Computed values

compound  system  method  Hirshfeld spin density on the terminal H of the central Fe atom  Hirshfeld spin population on the carbonyl ligand
gaseous FeCpH(CO)⁻  doublet, anion of: carbonyl(cyclopentadienyl)hydridoiron  ωB97X-D3(BJ)  -0.01  -0.14